Calculated properties

AlMe3 adsorbed on Ge(111) with one H on each top Ge atom, coverage 0.80 × 10¹⁴ cm⁻², molecular state / RPBE-D3//r2SCAN+rVV10 (remark: not checked against measurements) / adsorption energy relative to ½ Al2Me6 -0.04 eV
N adatom on the Si-terminated TaSi₂(101̄2) surface, N at its most stable site, 1.0 atoms/nm² / r2SCAN+rVV10 on rescaled rev-vdW-DF2 geometries (remark: the same calculation in rev-vdW-DF2 missed its lab check on pure metals) / adsorption energy for NH₃(g) + * → N* + 3/2 H₂(g) (negative if exothermic) -0.44 eV
one Ar atom interacting with a free-standing 1H-WS₂ monolayer containing one V_S on its top face / HSE06-D3(BJ) on r2SCAN+rVV10 geometries (remark: r2SCAN+rVV10 missed its lab check on the few such cases measured) / adsorption energy (in its physisorption well on the upper side, negative if bound) -0.189 eV
2×1-reconstructed clean Si(001), reaction P2(g) → P2* (adsorption of a growth species), A = 2.36 nm² per surface cell / r2SCAN+rVV10 (remark: not checked against measurements) / ΔE_ads (negative when energetically favorable) -3.84 eV
AlMe2Cl adsorbed on a free monolayer of WS2, coverage 0.72 × 10¹⁴ cm⁻², molecular state / HSE06-D3//r2SCAN+rVV10 (remark: not checked against measurements) / ΔE_ads relative to ½ [Al(CH3)2Cl]2(g) -0.15 eV
atomic O on the Co/Si-terminated CoSi(100) surface, 1.3 O atoms/nm², most stable site / rev-vdW-DF2 (remark: this method missed its lab check on pure metals; the clean slab may be magnetic) / adsorption energy of O relative to H₂O(g) − H₂(g) (negative = exothermic) -0.49 eV
AlMe2Cl adsorbed on Ru(0001), with a full layer of H in fcc hollows, coverage 0.99 × 10¹⁴ cm⁻², molecular state / vdW-DF2 (remark: not checked against measurements) / ΔE_ads relative to ½ [Al(CH3)2Cl]2(g) 0.06 eV
AlMe3 adsorbed on bare α-Al2O3(0001), coverage 0.73 × 10¹⁴ cm⁻², molecular state / HSE06-D3//r2SCAN+rVV10 (remark: not checked against measurements; at best metastable, as a reacted form is lower in r2SCAN+rVV10) / adsorption energy relative to ½ Al2Me6 -3.52 eV